We ran r2SCAN meta-GGA on Cu-site Cd in Ag3CuF8 [#166] (1 in 4) and found that its substitution energy E_sub is -1.18 eV. We ran HSE06+D3(BJ) on NbV3S12 [#1] (remark: doubtful) and found that its magnetic moment per atom is 0.00 Bohr magnetons per atom. We ran DFT (PBEsol) on Co3Ni2 [#166] and found that its B0 is 237 GPa. We ran r2SCAN meta-GGA on the (001) surface of Fe6Pt5Ni [Immm] (16.9 Å film) and found that its mean nearest-neighbour distance is 2.601 Å, its height difference between the highest and lowest nuclei in the film is 15.27 Å and its shortest nearest-neighbor distance is 2.548 Å.